Simulation summary

InGaAsBi (R3m), (11-20) surface, 13.2 Å film | PBE0 | calculated bandgap energy 1.27 eV
InAlGa2P4 (Cm), (010) surface, 9.9 Å film | GGA-PBEsol | electron affinity (EA) 4.01 eV
CdZnTe2 (I-42d), (110) surface, 6.7 Å film | PET-OMAD-S (machine-learned potential) | surface energy 0.30 J/m²
PdAu4 (C2/m) | GGA-PBEsol | electronic DOS in a window of about ±0.2 eV centered on the Fermi energy 0.328 states/eV per atom